Calculated properties

According to HISS, NaRhTe₂ (R-3m, No. 166) has a Debye temperature (elastic) of 225.6 K.